Bi₂Sb₂Se₃Te₃ (space group C2/m) | PBE+D3(BJ) | energy of mixing from Sb4Se3Te3 and Bi4Se3Te3 in the C2/m structure: -3.302 meV/atom